First-principles data

ScZrN2 (No. 123) by r²SCAN -> shortest Sc–N bond length 2.27 angstrom, shortest Zr–N bond length 2.27 angstrom
VO2 (No. 130) by r²SCAN+U -> shortest V–O bond length 1.65 angstrom
In2RuI8 (No. 12) by r²SCAN+rVV10 -> shortest Ru–I bond length 2.70 angstrom, shortest In–I bond length 2.71 angstrom
AsTeAt (P3m1) by r²SCAN+rVV10 -> shortest As–Te bond length 2.81 angstrom, shortest As–At bond length 3.11 angstrom
ZnB2C8N8 (No. 164) by r²SCAN+rVV10 -> shortest C–N bond length 1.15 angstrom, shortest B–C bond length 1.58 angstrom, shortest Zn–N bond length 2.11 angstrom
orthorhombic GeS2 by r²SCAN+rVV10 -> shortest Ge–S bond length 2.22 angstrom
Cs4CeO4 (C2/m) by r²SCAN+rVV10 -> shortest Ce–O bond length 2.19 angstrom, shortest Cs–O bond length 2.73 angstrom
NbP (No. 187) by r²SCAN -> shortest Nb–P bond length 2.54 angstrom